Calculated properties

With r²SCAN, we obtain for orthorhombic ZrTi$_{2}$Ge (Cmcm) a worst-axis ρ$_{0λ}$ of 59.0 ×10⁻¹⁶ Ω m².
Calculations on orthorhombic ZnScRhO$_{4}$ (Imma) with r²SCAN yield an oxygen 2p occupation number per atom of 5.0 and an occupied O 2p band centre relative to the VBM of -4.31 eV.
Calculations on Cs2N2Br (C2/m) with HSE yield a theoretical minimum direct band gap of 1.54 eV.
With r²SCAN, we obtain for monoclinic Sr$_{2}$PtSn (P2$_{1}$/m) a worst-axis ρ$_{0λ}$ of 208 ×10⁻¹⁶ Ω m².